DFT results

| formula | case | theory | remark | thermochemical threshold at 0 K [eV] |
|---|---|---|---|---|
| gas-phase electron–SiF₂ClI collision process yielding the SiF₂I⁺ fragment ion, a neutral Cl atom and 2 free electrons | - | PBE0-D3(BJ)//ωB97X-D3(BJ) | not checked against measurements | 12.89 |
| the gas-phase ion-pair formation e⁻ + WOCl4(PMe3) → WCl4(PMe3)⁺ + O⁻ + e⁻ | - | PBE0-D3(BJ)//ωB97X-D3(BJ) | not checked against measurements | 11.28 |
| gas-phase dissociative electron attachment e⁻ + MoO2Cl(NMe2) → MoOCl(NMe2) + O⁻ | - | B2GP-PLYP-D3(BJ)//ωB97X-D3(BJ) | not checked against measurements; a ground state's spin is unsure | 5.52 |
| gas-phase ion-pair formation e⁻ + V(O)Me2 → V(O)Me⁺ + CH3⁻ + e⁻ | - | ωB97M-V//ωB97X-D3(BJ) | not checked against measurements | 10.19 |
| electron-induced fragmentation of gas-phase NBr into Br⁺, a neutral nitrogen atom and 2 outgoing electrons | - | CCSD(T)//ωB97X-D3(BJ) | not checked against measurements | 13.69 |
| gas-phase dipolar dissociation e⁻ + Mn(CO)₂ → Mn(CO)⁻ + CO⁺ + e⁻ | - | B2GP-PLYP-D3(BJ)//ωB97X-D3(BJ) | not checked against measurements; spin-contaminated | 14.54 |
| gas-phase dissociative ionization e⁻ + Au(CNMe) → Au⁺ + CNMe + 2 e⁻ | CNMe: methyl isocyanide | PBE0-D3(BJ)//ωB97X-D3(BJ) | not checked against measurements | 10.33 |
| gas-phase dissociative electron attachment e⁻ + ZnCl(OiPr) → Zn(OiPr)⁻ + Cl | - | B2GP-PLYP-D3(BJ)//ωB97X-D3(BJ) | not checked against measurements | 2.75 |
| formation of the NiBr⁺/Br⁻ ion pair in electron collisions with free NiBr₂ molecules | - | PBE0-D3(BJ)//ωB97X-D3(BJ) | not checked against measurements; a ground state's spin is unsure | 8.85 |
| the gas-phase dissociative electron attachment e⁻ + Si(iBu)Cl3 → Si(iBu)Cl2 + Cl⁻ | - | r2SCAN-D4//ωB97X-D3(BJ) | not checked against measurements | 1.07 |
| the gas-phase dissociative ionization e⁻ + AlBr3(C2H4) → AlBr2(C2H4)⁺ + Br + 2 e⁻ | - | ωB97M-V//ωB97X-D3(BJ) | not checked against measurements | 10.66 |
| the gas-phase dissociative electron attachment e⁻ + NbF2Cl3 → NbF2Cl2⁻ + Cl | - | PBE0-D3(BJ)//ωB97X-D3(BJ) | not checked against measurements; a ground state's spin is unsure | 1.32 |
| gas-phase ion-pair formation e⁻ + Ta(NtBu)(NH2) → Ta(NH2)⁻ + NtBu⁺ (rearranged) + e⁻ | - | PBE0-D3(BJ)//ωB97X-D3(BJ) | not checked against measurements | 11.44 |
| gas-phase ion-pair formation e⁻ + MoO2Cl(NMe2) → MoO2Cl⁻ + NMe2⁺ + e⁻ | - | PBE0-D3(BJ)//ωB97X-D3(BJ) | not checked against measurements; a ground state's spin is unsure; the ion is taken intact, though it has a lower isomer | 9.82 |
| gas-phase ion-pair formation e⁻ + SiCl3(NEtMe) → SiCl3⁻ + NEtMe⁺ (rearranged) + e⁻ | - | r2SCAN-D4//ωB97X-D3(BJ) | not checked against measurements | 6.43 |
| gas-phase negative ion formation via e⁻ + TiF₂Cl → TiF₂ + Cl⁻ | - | B2GP-PLYP-D3(BJ)//ωB97X-D3(BJ) | not checked against measurements | 1.25 |
| gas-phase electron–SeOF collision process yielding the SeO⁺ fragment ion, a neutral F atom and 2 free electrons | - | PBE0-D3(BJ)//ωB97X-D3(BJ) | not checked against measurements | 13.50 |
| the gas-phase dissociative ionization e⁻ + InMeBr2 → InMeBr⁺ + Br + 2 e⁻ | - | B2GP-PLYP-D3(BJ)//ωB97X-D3(BJ) | not checked against measurements | 10.21 |
| formation of the SiHClBr⁺/I⁻ ion pair in electron collisions with free SiHClBrI molecules | - | CCSD(T)//ωB97X-D3(BJ) | not checked against measurements | 7.82 |
| gas-phase electron-impact ion-pair formation S₂F₁₀ + e⁻ → SF₅⁺ + SF₅⁻ + e⁻ | parent molecule: disulfur decafluoride | PBE0-D3(BJ)//ωB97X-D3(BJ) | not checked against measurements | 7.26 |
| the gas-phase ion-pair formation e⁻ + Ta(NEt)I3 → Ta(NEt)I2⁺ + I⁻ + e⁻ | - | ωB97M-V//ωB97X-D3(BJ) | not checked against measurements | 7.94 |
| gas-phase reaction e + AlH₂(SiH₃) → AlH(SiH₃) + H⁺ + 2e | - | PBE0-D3(BJ)//ωB97X-D3(BJ) | not checked against measurements | 16.93 |
| the gas-phase dissociative electron attachment e⁻ + MnOCl2 → MnCl2⁻ + O | - | CCSD(T)//ωB97X-D3(BJ) | not checked against measurements; some of this molecule's thresholds have a large triples correction; spin-contaminated | 1.04 |
| gas-phase DI channel e⁻ + SiH₂=NH → 2e⁻ + SiHNH + H⁺ | parent molecule: silanimine | CCSD(T)//ωB97X-D3(BJ) | not checked against measurements | 17.02 |
| dissociative electron attachment to gas-phase GeS yielding S⁻ and Ge | - | B2GP-PLYP-D3(BJ)//ωB97X-D3(BJ) | not checked against measurements; an atom's spin-orbit lowering may be too small | 3.60 |
| formation of the NbO⁺/H⁻ ion pair in electron collisions with free Nb(O)H molecules | - | PBE0-D3(BJ)//ωB97X-D3(BJ) | not checked against measurements | 9.26 |
| gas-phase dissociative electron attachment e⁻ + GaMeBr → GaBr⁻ + CH3 | - | B2GP-PLYP-D3(BJ)//ωB97X-D3(BJ) | not checked against measurements | 0.56 |
| gas-phase ion-pair formation e⁻ + MoO2Cl(OEt) → MoO2(OEt)⁺ + Cl⁻ + e⁻ | - | r2SCAN-D4//ωB97X-D3(BJ) | not checked against measurements | 9.23 |
| gas-phase electron-impact dissociative ionization e + FeCl(CO)₃ → FeCl(CO)₂⁺ + CO + 2e | - | PBE0-D3(BJ)//ωB97X-D3(BJ) | not checked against measurements; a ground state's spin is unsure | 8.61 |
| gas-phase dissociative ionization e⁻ + SiPh → Si + Ph⁺ + 2 e⁻ | - | r2SCAN-D4//ωB97X-D3(BJ) | not checked against measurements | 11.62 |
| gas-phase dissociative ionization e⁻ + InH3(py) → InH3⁺ (as loosely held pieces) + pyridine + 2 e⁻ | py: pyridine | CCSD(T)//ωB97X-D3(BJ) | not checked against measurements | 10.48 |
| the gas-phase dissociative electron attachment e⁻ + YOBr → YBr + O⁻ | - | B2GP-PLYP-D3(BJ)//ωB97X-D3(BJ) | not checked against measurements | 5.31 |